Simulation summary

Formula & Symmetry & System & Theory & Remark & Result \\
\hline
Nb3Rh & P4/mmm & neutral Nb_Rh center, 32-atom supercell & HSE06 & - & density of states within about 0.4 eV of the Fermi level 0.630 states/eV per atom \\
D03 triiron aluminide & - & Ga_Fe center (next to 8 Fe), dopant: Ga, 8.33% & MS-PBEl & - & density of states within about 0.4 eV of the Fermi level 0.805 states/eV per atom; spin polarisation near the Fermi level -45.61 %; net spin moment of the cell 24.86 μB; largest spin moment on one atom 2.557 μB \\
LiMgPtSb & F-43m & neutral Pt_Sb center, 32-atom supercell & vdW-DF & - & density of states within about 0.4 eV of the Fermi level 0.201 states/eV per atom \\
Ti5Nb3C4 & Cm & neutral Nb vacancy (site 2 of 2), 24-atom cell & HSE06 & - & density of states within about 0.4 eV of the Fermi level 0.393 states/eV per atom \\
FeSi-type PtAl & - & Ni_Pt center, 1 in every 32 substituted & r2SCAN & doubtful & density of states within about 0.4 eV of the Fermi level 0.192 states/eV per atom \\
Zr2TiMoZn2 & Cmmm & - & r2SCAN & - & density of states within about 0.4 eV of the Fermi level 0.804 states/eV per atom; shear modulus (Hill average) 49.36 GPa; Young's modulus (Hill average) 130.9 GPa; energy of mixing from Ti3MoZn2 and Zr3MoZn2 in the Cmmm structure -1.961 meV/atom; Poisson's ratio (Hill average) 0.326; longitudinal speed of sound in a polycrystal 5.137 km/s \\
Ba5Ga5Si & P-6m2 & Sn_Si center, 1 in every 4 substituted & r2SCAN & doubtful & density of states within about 0.4 eV of the Fermi level 0.333 states/eV per atom \\
Ba2SrMgO & P4/mmm & neutral Ba_Mg center, 30-atom supercell & PBEsol & - & density of states within about 0.4 eV of the Fermi level 0.832 states/eV per atom \\
Ca2MgRh4As3 & P-4m2 & Si substituting for As (4-fold site), 1 in 12 & rev-vdW-DF2 & - & density of states within about 0.4 eV of the Fermi level 0.458 states/eV per atom \\
D022 vanadium trialuminide & I4/mmm & Zr_Al center (site 2 of 2), dopant: Zr, 3.7% & PBEsol & - & density of states within about 0.4 eV of the Fermi level 0.408 states/eV per atom \\
Ta2NbW3 & Cmmm & neutral Ta_Nb center, 36-atom supercell & r2SCAN & - & density of states within about 0.4 eV of the Fermi level 0.714 states/eV per atom \\
Co3Pd2Ni3 & P3m1 & Fe_Ni center (site 2 of 3), dopant: Fe, 8.33% & PBEsol & - & density of states within about 0.4 eV of the Fermi level 1.131 states/eV per atom; spin polarisation near the Fermi level -66.11 %; net spin moment of the cell 33.28 μB; largest spin moment on one atom 2.797 μB \\